First-principles data

Crystal  Symmetry  System  Functional  Result
orthorhombic RbC2N2I3  Pmmn  neutral N monovacancy, 32-atom cell  LAK  calculated widest DOS gap near the Fermi level EF 1.025 eV; calculated electronic gap between occupied and empty levels 0.993 eV
tetragonal LaYP2  P4/mmm  -  DFT-LDA  electronic DOS in a window of about ±0.4 eV centered on the Fermi energy 0.141 states/eV per atom
tetragonal CaZn4Al2  I4/mmm  neutral Zn monovacancy, 28-atom cell, from the pure elements  vdW-DF-cx  E_f 0.40 eV
rhombohedral Zn5SSe3Te  R3m  (11-20)-oriented surface, 6.0 Å film  r²SCAN  valence band maximum below the vacuum level 5.86 eV